| Formula | Symmetry | Case | Method | Remark | Result |
|---|---|---|---|---|---|
| Pt7Ag2 | P-31m | - | PET-MAD-S 1.6 (machine-learned potential) | without LO-TO splitting | ω_max(Γ) 184 cm^-1 |
| In3Ag5 | Amm2 | - | HSE03 | - | cell volume per atom 20 Å^3/atom |
| Ba2Ti3Se8 | C2/m | (110) surface, 19.8 Å thick | TASK | - | EA 3.4 eV |
| antiferrodistortive SrTiO3 | - | Ta incorporated on the Sr sublattice, 1 out of 8 | r2SCAN meta-GGA | - | net spin magnetisation per cell 3 Bohr magnetons |